DFT results

| Formula | Symmetry | Case | Method | Remark | Formation energy E_f [eV] |
|---|---|---|---|---|---|
| ordered In0.125Ga0.75Al0.125N | P-42m | neutral gallium vacancy (site 2 of 3), 32-atom cell, from the pure elements | PET-OMat-S (machine-learned potential) | - | 6.85 |
| CoAuSi4 | C2/m | neutral Au vacancy, under -0.8% of biaxial strain in the (10-10) plane (on the ordered crystal's own axes), 24-atom cell, from the pure elements | MACE-MPA-0 (machine-learned potential) | - | 0.57 |
| Hf4Al2CN | P-3m1 | neutral hafnium vacancy (next to 3 N), 32-atom cell, from the pure elements | SevenNet-l3i5 (machine-learned potential) | - | 3.06 |
| ThCr2Si2-type BaRu2As2 | - | neutral barium self-interstitial, 25-atom cell, from the pure elements | PET-MAD-S 1.6 (machine-learned potential) | - | 4.05 |
| Au7Cu | C2/m | neutral interstitial oxygen, 24-atom cell, Au-rich | DFT (PBE) | doubtful | 0.39 |
| ordered W0.5Mo0.5SeS | P3m1 | neutral tungsten vacancy (next to 6 S), 36-atom cell, from the pure elements | r2SCAN meta-GGA | doubtful: it includes the strain energy of another functional's geometry | 5.64 |
| Ga2AlP3 | P3m1 | neutral gallium vacancy (site 1 of 2), 24-atom cell, from the pure elements | rSCAN | doubtful: it includes the strain energy of another functional's geometry | 4.73 |
| TaWMo2S8 | Pmm2 | neutral W-on-S antisite (next to 1 Mo and 2 W), 24-atom cell, from the pure elements | DFT-LDA | doubtful: it includes the strain energy of another functional's geometry | 5.10 |
| ordered InTe0.25Se0.25S0.5 | P3m1 | neutral indium antisite on the selenium site, 32-atom cell, from the pure elements | vdW-DF-C09 | doubtful: it includes the strain energy of another functional's geometry | 2.61 |
| α-Li3N | - | neutral lithium vacancy (6-fold site), 32-atom cell, N-rich | DFT-LDA | doubtful: it includes the strain energy of another functional's geometry | 0.81 |
| BaSrRu2O6 | Amm2 | neutral Ru interstitial, 30-atom cell, from the pure elements | DFT (PBE) | doubtful: it includes the strain energy of another functional's geometry | 3.63 |
| NiAg2Al3 | P4/mmm | neutral interstitial hydrogen, 24-atom cell, from the pure elements | DFT (PBE) | - | 1.04 |
| Hf3Zr2Se10 | P-3m1 | neutral H interstitial, 45-atom cell, from the pure elements | DFT-LDA | doubtful: it includes the strain energy of another functional's geometry | 0.68 |
| ordered PtSSe0.5Te0.5 | P3m1 | neutral platinum self-interstitial, 24-atom cell, from the pure elements | r²SCAN+rVV10 | doubtful: it includes the strain energy of another functional's geometry | 1.99 |
| ZrReSi | P31m | neutral Re vacancy, 27-atom cell, from the pure elements | DFT (PBEsol) | - | 2.36 |
| ordered Ta0.5Nb0.5P | Imm2 | neutral niobium antisite on the tantalum site, 32-atom cell, from the pure elements | DFT (PBEsol) | - | -0.14 |
| InBTeF4 | F-43m | neutral tellurium antisite on the indium site, 28-atom cell, from the pure elements | PET-MAD-S 1.6 (machine-learned potential) | - | 1.20 |
| W2MoS6 | Cm | neutral S vacancy (site 5 of 6), 36-atom cell, from the pure elements | MACE-MPA-0 (machine-learned potential) | doubtful: it includes the strain energy of another functional's geometry | 2.91 |
| ordered WSe1.5Te0.5 | Cm | neutral tellurium antisite on the tungsten site (site 2 of 3), 24-atom cell, from the pure elements | r²SCAN+rVV10 | doubtful: it includes the strain energy of another functional's geometry | 4.08 |
| L12 MnNi3 | Pm-3m | neutral C interstitial, 32-atom cell, Ni-rich | DFT (PBEsol) | - | 0.32 |
| LiAlH4 | Cmm2 | neutral aluminum vacancy, under +0.75% of biaxial strain in the (110) plane, 48-atom cell, from the pure elements | DFT (PBE) | doubtful: it includes the strain energy of another functional's geometry | 6.71 |
| MgGaAlSe4 | I-4 | neutral magnesium self-interstitial, 35-atom cell, from the pure elements | AM05 | doubtful: it includes the strain energy of another functional's geometry | 1.51 |
| Cu2O | Pn-3m | neutral O vacancy, 24-atom cell, Cu-rich | r2SCAN meta-GGA | doubtful: it includes the strain energy of another functional's geometry | 0.84 |
| NiCo2S4 | I4_1/amd | neutral sulfur vacancy, 28-atom cell, from the pure elements | DFT (PBEsol) | doubtful: it includes the strain energy of another functional's geometry | 2.96 |
| ScPb2NbO6 | Amm2 | neutral Nb interstitial, 30-atom cell, from the pure elements | DFT (PBE) | doubtful: it includes the strain energy of another functional's geometry | 4.39 |
| TiIrO4 | Cmmm | neutral O vacancy (next to 1 Ir and 2 Ti), 24-atom cell, from the pure elements | DFT (PBEsol) | - | 3.73 |
| Rb2PdAgF6 | I4/mmm | neutral rubidium vacancy, 30-atom cell, from the pure elements | r2SCAN meta-GGA | doubtful: this method may have relaxed the cell to another structure than the given one | 4.12 |
| ordered CuIn0.5Ga0.5O2 | Pmma | neutral indium vacancy, 32-atom cell, from the pure elements | r²SCAN+rVV10 | - | 6.26 |
| ordered Al1.5Ga0.5O3 | R3 | neutral oxygen vacancy (site 1 of 2), 40-atom cell, from the pure elements | DFT (PBEsol) | - | 6.68 |
| Cd4Hg2S3Se3 | P1 | neutral cadmium vacancy (site 4 of 4), 24-atom cell, from the pure elements | DFT (PBEsol) | - | 3.34 |
| YCo3B2 | P6/mmm | neutral cobalt antisite on the boron site, 36-atom cell, from the pure elements | DFT (PBE) | - | 2.23 |
| β-Si3N4 | - | neutral interstitial hydrogen, 28-atom cell, Si-rich | PW91 | doubtful: it includes the strain energy of another functional's geometry | 3.73 |